| formula | case | functional | remark | result |
|---|---|---|---|---|
| a-Ga-Zn-O (cation ratio Ga:Zn = 5:1) | O atom (bonded to 2 Ga and 1 Zn; 3.87 Å from the defect) at an O vacancy (charge 0; the missing O was bonded to 3 Ga; nearest metals Ga at 1.6 Å, Ga at 1.6 Å, Ga at 2.3 Å, Ga at 3.3 Å and Ga at 3.7 Å) | DFT-r2SCAN | not checked against measurements; a learned potential made the glass; with the core hole its sign may differ | initial-state ΔBE(O 1s) vs. the O mean in the defect-free film -0.14 eV; initial-state O 1s core-level binding energy shift relative to the same atom in the defect-free structure 0.14 eV |
| a-In–Ga–Zn–O with cation ratio In:Ga:Zn = 1:3:6 | O atom (bonded to 1 Ga and 3 Zn; 3.69 Å from the defect) at interstitial H (charge -1; as a hydroxyl; nearest metals Ga at 2.3 Å, Zn at 2.4 Å, Zn at 2.7 Å, Zn at 2.8 Å and In at 3.0 Å) | DFT-r2SCAN | not checked against measurements; a learned potential made the glass; metals trap two of the electrons, and in HSE06 such forms are almost never as stable as charge +1; without the cell's charged background, about 0.2 eV higher per unit of positive charge; with the core hole its sign may differ | initial-state ΔBE(O 1s) vs. the O mean in the defect-free film 0.29 eV; initial-state O 1s core-level binding energy shift relative to the same atom in the defect-free structure 0.12 eV |
| a-InGaZnO4 (cooling rate 270 K/ps) | O atom (neighbours Zn at 1.88 Å (which has 4 O), In at 2.15 Å (5 O), In at 2.21 Å (6 O), In at 2.49 Å (6 O)), melt-quench model no. 4, without defects | DFT-r2SCAN | not checked against measurements; a learned potential made the glass | initial-state ΔBE(O 1s) vs. the O mean in the defect-free film -0.29 eV |
| a-In–Ga–Zn–O with cation ratio In:Ga:Zn = 5:1:3 | O atom (bonded to 1 Ga and 2 Zn; 3.74 Å from the defect) at interstitial H (charge -1; as a hydroxyl; nearest metals Zn at 2.4 Å, Ga at 2.5 Å, In at 2.6 Å, In at 2.7 Å and In at 2.8 Å) | DFT-r2SCAN | not checked against measurements; a learned potential made the glass; metals trap two of the electrons, and in HSE06 such forms are almost never as stable as charge +1; without the cell's charged background, about 0.2 eV higher per unit of positive charge; with the core hole its sign may differ | initial-state ΔBE(O 1s) vs. the O mean in the defect-free film 0.11 eV; initial-state O 1s core-level binding energy shift relative to the same atom in the defect-free structure 0.12 eV |
| a-In–Ga–Zn–O with cation ratio In:Ga:Zn = 4:1:1 | O atom (bonded to 3 In and 1 Zn; 3.98 Å from the defect) at an O vacancy (charge +2; the missing O was bonded to 3 In and 1 Ga; nearest metals In at 2.2 Å, In at 2.3 Å, In at 2.4 Å, Ga at 2.4 Å and In at 3.1 Å) | DFT-r2SCAN | not checked against measurements; a learned potential made the glass; without the cell's charged background, about 0.2 eV higher per unit of positive charge; with the core hole its sign may differ | initial-state ΔBE(O 1s) vs. the O mean in the defect-free film 0.22 eV; initial-state O 1s core-level binding energy shift relative to the same atom in the defect-free structure 0.28 eV |
| a-Ga-Zn-O (cation ratio Ga:Zn = 1:5) | O atom (bonded to 3 Ga and 1 Zn; to 1 Ga and 3 Zn without the defect; 2.38 Å from the defect) at an O vacancy holding one H (charge -1; as H on metal; the missing O was bonded to 2 Ga and 1 Zn; nearest metals Ga at 1.7 Å, Zn at 1.8 Å, Ga at 2.5 Å, Zn at 3.1 Å and Zn at 3.3 Å) | DFT-r2SCAN | not checked against measurements; a learned potential made the glass; metals trap two of the electrons, and in HSE06 such forms are almost never as stable as charge +1; without the cell's charged background, about 0.2 eV higher per unit of positive charge; with the core hole its sign may differ | initial-state ΔBE(O 1s) vs. the O mean in the defect-free film -0.15 eV; initial-state O 1s core-level binding energy shift relative to the same atom in the defect-free structure -0.39 eV |
| a-In–Ga–Zn–O with cation ratio In:Ga:Zn = 1:2:1 | O atom (bonded to 3 Ga; 3.50 Å from the defect) at interstitial H (charge +1; as a hydroxyl; nearest metals Zn at 2.4 Å, Ga at 2.4 Å, In at 2.4 Å, Ga at 2.8 Å and In at 2.8 Å) | DFT-r2SCAN | not checked against measurements; a learned potential made the glass; without the cell's charged background, about 0.2 eV higher per unit of positive charge; with the core hole its sign may differ | initial-state ΔBE(O 1s) vs. the O mean in the defect-free film 0.69 eV; initial-state O 1s core-level binding energy shift relative to the same atom in the defect-free structure 0.01 eV |
| a-In–Ga–Zn–O with cation ratio In:Ga:Zn = 1:1:2 | O atom (bonded to 1 In, 1 Ga and 1 Zn; 2.96 Å from the defect) at an O vacancy holding one H (charge +1; as H on metal; the missing O was bonded to 1 In, 1 Ga and 2 Zn; nearest metals In at 2.0 Å, Zn at 2.3 Å, Zn at 2.4 Å, Ga at 2.7 Å and Zn at 3.5 Å) | DFT-r2SCAN | not checked against measurements; a learned potential made the glass; includes a lasting rearrangement of the glass; without the cell's charged background, about 0.2 eV higher per unit of positive charge; with the core hole its sign may differ | initial-state ΔBE(O 1s) vs. the O mean in the defect-free film -0.13 eV; initial-state O 1s core-level binding energy shift relative to the same atom in the defect-free structure 0.12 eV |
| amorphous HfO2 with an amorphous La2O3 overlayer | model's only O atom bonded to six La in the amorphous La2O3 in a stack | PBEsol on HSE06 geometries | atoms' shifts narrowly missed their lab check; one small model of the interface | initial-state XPS shift of the O 1s line relative to its mean position within the amorphous La2O3 0.02 eV |
| a-In–Ga–Zn–O with cation ratio In:Ga:Zn = 2:1:3 | O atom (bonded to 1 In and 3 Zn; 3.99 Å from the defect) at an O vacancy holding two H (charge +2; as one H on metal and a hydroxyl; the missing O was bonded to 1 In and 2 Zn; nearest metals Zn at 1.9 Å, In at 2.2 Å, Zn at 2.4 Å, In at 3.1 Å and Zn at 3.6 Å) | DFT-r2SCAN | not checked against measurements; a learned potential made the glass; without the cell's charged background, about 0.2 eV higher per unit of positive charge; with the core hole its sign may differ | initial-state ΔBE(O 1s) vs. the O mean in the defect-free film -0.01 eV; initial-state O 1s core-level binding energy shift relative to the same atom in the defect-free structure 0.08 eV |
| a-In–Ga–Zn–O with cation ratio In:Ga:Zn = 2:2:1 | O atom (bonded to 2 In and 1 Ga; to 3 In and 1 Ga without the defect; 3.89 Å from the defect) at interstitial H (charge +1; as a hydroxyl; nearest metals In at 2.5 Å, In at 2.7 Å, In at 2.7 Å, In at 2.7 Å and Zn at 2.7 Å) | DFT-r2SCAN | not checked against measurements; a learned potential made the glass; includes a lasting rearrangement of the glass; without the cell's charged background, about 0.2 eV higher per unit of positive charge; with the core hole its sign may differ | initial-state ΔBE(O 1s) vs. the O mean in the defect-free film 0.10 eV; initial-state O 1s core-level binding energy shift relative to the same atom in the defect-free structure -0.18 eV |
| a-In-Ga-O (cation ratio In:Ga = 2:1) | O atom (bonded to 3 In and 1 Ga; 3.74 Å from the defect) at an O vacancy (charge 0; the missing O was bonded to 1 In and 2 Ga; nearest metals Ga at 2.0 Å, In at 2.1 Å, Ga at 2.3 Å, In at 2.4 Å and In at 3.2 Å) | DFT-r2SCAN | not checked against measurements; a learned potential made the glass; with the core hole its sign may differ | initial-state ΔBE(O 1s) vs. the O mean in the defect-free film 0.46 eV; initial-state O 1s core-level binding energy shift relative to the same atom in the defect-free structure -0.03 eV |
| a-In-Ga-O (cation ratio In:Ga = 1:1) | O atom (bonded to 2 In and 2 Ga; 3.48 Å from the defect) at interstitial H (charge -1; as a hydroxyl; nearest metals Ga at 2.5 Å, In at 2.6 Å, Ga at 2.8 Å, In at 3.2 Å and In at 3.3 Å) | DFT-r2SCAN | not checked against measurements; a learned potential made the glass; metals trap two of the electrons, and in HSE06 such forms are almost never as stable as charge +1; without the cell's charged background, about 0.2 eV higher per unit of positive charge; with the core hole its sign may differ | initial-state ΔBE(O 1s) vs. the O mean in the defect-free film 0.46 eV; initial-state O 1s core-level binding energy shift relative to the same atom in the defect-free structure -0.30 eV |
| a-In–Ga–Zn–O with cation ratio In:Ga:Zn = 1:1:4 | O atom (neighbours Ga at 1.82 Å (which has 4 O), Zn at 1.92 Å (4 O), In at 2.15 Å (4 O); 2.68 Å from the defect) at an O vacancy (charge +2; the missing O was bonded to 2 Ga and 1 Zn; nearest metals Zn at 2.6 Å, Ga at 3.0 Å, Zn at 3.1 Å, Ga at 3.1 Å and In at 3.1 Å) | DFT-r2SCAN | not checked against measurements; a learned potential made the glass; includes a lasting rearrangement of the glass; without the cell's charged background, about 0.2 eV higher per unit of positive charge; with the core hole its sign may differ | initial-state ΔBE(O 1s) vs. the O mean in the defect-free film 0.15 eV; initial-state O 1s core-level binding energy shift relative to the same atom in the defect-free structure -0.33 eV |
| a-In–Ga–Zn–O with cation ratio In:Ga:Zn = 3:1:2 | O atom (bonded to 2 In and 1 Zn; 3.20 Å from the defect) at an O vacancy (charge 0; the missing O was bonded to 4 In; nearest metals In at 1.7 Å, In at 2.1 Å, In at 2.2 Å, In at 2.4 Å and Ga at 3.4 Å) | DFT-r2SCAN | not checked against measurements; a learned potential made the glass; includes a lasting rearrangement of the glass; with the core hole its sign may differ | initial-state ΔBE(O 1s) vs. the O mean in the defect-free film 0.17 eV; initial-state O 1s core-level binding energy shift relative to the same atom in the defect-free structure 0.06 eV |
| a-In–Ga–Zn–O with cation ratio In:Ga:Zn = 2:1:1 | O atom (bonded to 1 In, 1 Ga and 1 Zn; 3.92 Å from the defect) at interstitial H (charge +1; as a hydroxyl; nearest metals Zn at 2.5 Å, In at 2.5 Å, In at 2.6 Å, Ga at 2.7 Å and In at 3.1 Å) | DFT-r2SCAN | not checked against measurements; a learned potential made the glass; without the cell's charged background, about 0.2 eV higher per unit of positive charge; with the core hole its sign may differ | initial-state ΔBE(O 1s) vs. the O mean in the defect-free film -0.34 eV; initial-state O 1s core-level binding energy shift relative to the same atom in the defect-free structure 0.10 eV |
| a-Ga-Zn-O (cation ratio Ga:Zn = 1:2) | O atom (bonded to 1 Ga and 2 Zn; 3.70 Å from the defect) at an O vacancy holding one H (charge -1; as H on metal; the missing O was bonded to 2 Ga and 1 Zn; nearest metals Zn at 1.6 Å, Ga at 1.8 Å, Zn at 3.0 Å, Ga at 3.2 Å and Zn at 3.3 Å) | DFT-r2SCAN | not checked against measurements; a learned potential made the glass; metals trap two of the electrons, and in HSE06 such forms are almost never as stable as charge +1; without the cell's charged background, about 0.2 eV higher per unit of positive charge; with the core hole its sign may differ | initial-state ΔBE(O 1s) vs. the O mean in the defect-free film -0.03 eV; initial-state O 1s core-level binding energy shift relative to the same atom in the defect-free structure -0.03 eV |
| a-In–Ga–Zn–O with cation ratio In:Ga:Zn = 1:3:2 | O atom (bonded to 1 In and 2 Ga; to 1 In and 3 Ga without the defect; 3.88 Å from the defect) at interstitial H (charge -1; as a hydroxyl; nearest metals Ga at 2.3 Å, Zn at 2.5 Å, Ga at 2.8 Å, Zn at 2.8 Å and Ga at 2.9 Å) | DFT-r2SCAN | not checked against measurements; a learned potential made the glass; metals trap two of the electrons, and in HSE06 such forms are almost never as stable as charge +1; without the cell's charged background, about 0.2 eV higher per unit of positive charge; with the core hole its sign may differ | initial-state ΔBE(O 1s) vs. the O mean in the defect-free film 0.33 eV; initial-state O 1s core-level binding energy shift relative to the same atom in the defect-free structure 0.07 eV |
| amorphous In-Ga-Zn oxide (In:Ga:Zn = 10:1:1) | O atom (bonded to 3 In and 1 Zn; 3.32 Å from the defect) at an O vacancy (charge 0; the missing O was bonded to 2 In and 1 Ga; nearest metals Ga at 1.8 Å, In at 2.1 Å, In at 2.6 Å, In at 3.1 Å and In at 3.2 Å) | DFT-r2SCAN | not checked against measurements; a learned potential made the glass; it may ionize in a larger cell; with the core hole its sign may differ | initial-state ΔBE(O 1s) vs. the O mean in the defect-free film 0.37 eV; initial-state O 1s core-level binding energy shift relative to the same atom in the defect-free structure 0.01 eV |
| amorphous Ga2O3 (a-Ga2O3) | O atom (bonded to 3 Ga; 2.85 Å from the defect) at interstitial H (charge +1; as a hydroxyl; nearest metals Ga at 2.4 Å, Ga at 2.5 Å, Ga at 3.0 Å, Ga at 3.3 Å and Ga at 3.4 Å) | DFT-r2SCAN | not checked against measurements; a learned potential made the glass; without the cell's charged background, about 0.2 eV higher per unit of positive charge; with the core hole its sign may differ | initial-state ΔBE(O 1s) vs. the O mean in the defect-free film 0.05 eV; initial-state O 1s core-level binding energy shift relative to the same atom in the defect-free structure 0.07 eV |
| a-In-Ga-O (cation ratio In:Ga = 1:5) | O atom (bonded to 3 Ga; 3.86 Å from the defect) at an O vacancy holding one H (charge +1; as H on metal; the missing O was bonded to 3 Ga; nearest metals Ga at 1.8 Å, Ga at 2.2 Å, Ga at 2.3 Å, Ga at 2.8 Å and Ga at 3.4 Å) | DFT-r2SCAN | not checked against measurements; a learned potential made the glass; without the cell's charged background, about 0.2 eV higher per unit of positive charge; with the core hole its sign may differ | initial-state ΔBE(O 1s) vs. the O mean in the defect-free film 0.05 eV; initial-state O 1s core-level binding energy shift relative to the same atom in the defect-free structure 0.31 eV |
| a-In–Ga–Zn–O with cation ratio In:Ga:Zn = 4:2:3 | O atom (bonded to 2 In and 2 Zn; 3.57 Å from the defect) at an O vacancy holding one H (charge -1; as H on metal; the missing O was bonded to 1 In, 1 Ga and 2 Zn; nearest metals In at 1.4 Å, In at 2.1 Å, In at 2.1 Å, Zn at 3.0 Å and Ga at 3.4 Å) | DFT-r2SCAN | not checked against measurements; a learned potential made the glass; metals trap two of the electrons, and in HSE06 such forms are almost never as stable as charge +1; without the cell's charged background, about 0.2 eV higher per unit of positive charge; with the core hole its sign may differ | initial-state ΔBE(O 1s) vs. the O mean in the defect-free film 0.03 eV; initial-state O 1s core-level binding energy shift relative to the same atom in the defect-free structure -0.23 eV |
| a-In–Ga–Zn–O with cation ratio In:Ga:Zn = 2:1:2 | O atom (bonded to 1 In, 1 Ga and 1 Zn; 3.20 Å from the defect) at an O vacancy (charge 0; the missing O was bonded to 2 In, 1 Ga and 1 Zn; nearest metals Zn at 1.5 Å, In at 1.9 Å, Ga at 2.5 Å, In at 2.6 Å and Zn at 3.1 Å) | DFT-r2SCAN | not checked against measurements; a learned potential made the glass; with the core hole its sign may differ | initial-state ΔBE(O 1s) vs. the O mean in the defect-free film -0.19 eV; initial-state O 1s core-level binding energy shift relative to the same atom in the defect-free structure 0.15 eV |
| a-In–Ga–Zn–O with cation ratio In:Ga:Zn = 3:2:1 | O atom (bonded to 1 In, 1 Ga and 1 Zn; 2.65 Å from the defect) at an O vacancy holding one H (charge +1; as H on metal; the missing O was bonded to 2 In and 1 Zn; nearest metals In at 1.9 Å, Zn at 2.3 Å, In at 2.6 Å, Ga at 2.9 Å and Ga at 3.3 Å) | DFT-r2SCAN | not checked against measurements; a learned potential made the glass; includes a lasting rearrangement of the glass; without the cell's charged background, about 0.2 eV higher per unit of positive charge; with the core hole its sign may differ | initial-state ΔBE(O 1s) vs. the O mean in the defect-free film 0.15 eV; initial-state O 1s core-level binding energy shift relative to the same atom in the defect-free structure 0.81 eV |